Simulation summary

corundum (aluminium oxide), Sc substitutional on Al (Sc_Al), charge -1, spin 1/2, about C1 symmetry, nucleus: O with 4 Al at 1.85 to 1.98 Å, 3.31 Å from the atom with the most spin by DD-PBE0 on HSE06 geometries => ¹⁷O A_iso -13.1 MHz, ¹⁷O anisotropic HFCC A_aniso (A∥ = A_iso + 2A_aniso) -1.10 MHz, electric quadrupole interaction constant eQV_zz/h of O-17 2.31 MHz, spin-up minus spin-down electron count in the atom's Voronoi cell 0.018 electrons
monoclinic hafnium dioxide, Ta-Lu pair (Ta_Hf–Lu_Hf), charge -1, spin 1/2, about C1 symmetry, nucleus: O with 1 Hf at 2.00 Å, 1 Ta at 2.02 Å and 1 Lu at 2.25 Å, 2.02 Å from the atom with the most spin by HSE06 => ¹⁷O A_iso 4.71 MHz, ¹⁷O anisotropic HFCC A_aniso (A∥ = A_iso + 2A_aniso) -3.80 MHz, electric quadrupole interaction constant eQV_zz/h of O-17 -1.89 MHz, EFG asymmetry (V_xx − V_yy)/V_zz 0.71, spin-up minus spin-down electron count in the atom's Voronoi cell 0.039 electrons, site-projected net spin of s character (PAW sphere) -0.001 electrons
m-zirconium oxide, Sr-C pair (Sr_Zr–C_O), charge -1, spin 1/2, on the O site with 3 Zr at a mean 2.09 Å, about C1 symmetry, nucleus: O with 4 Zr at 2.13 to 2.27 Å, 2.71 Å from the atom with the most spin by DD-PBE0 on HSE06 geometries => ¹⁷O A_iso -5.56 MHz, ¹⁷O anisotropic HFCC A_aniso (A∥ = A_iso + 2A_aniso) -1.87 MHz, electric quadrupole interaction constant eQV_zz/h of O-17 -0.86 MHz, spin-up minus spin-down electron count in the atom's Voronoi cell 0.013 electrons
ordered Hf0.5Zr0.5O2 in Pc, N-Al pair (N_O–Al_Zr), polar orthorhombic phase, Hf and Zr in alternate (001) planes, charge +3, spin 1/2, on the O site with 1 Hf and 2 Zr at a mean 2.11 Å, about C1 symmetry, nucleus: O with 1 N at 1.32 Å, 1 Zr at 2.17 Å and 1 Hf at 2.51 Å, 1.32 Å from the atom with the most spin by r2SCAN on HSE06 geometries (remark: in a test radical the isotropic part was over 25% off the all-electron value) => ¹⁷O A_iso -33.2 MHz, ¹⁷O anisotropic HFCC A_aniso (A∥ = A_iso + 2A_aniso) -40.2 MHz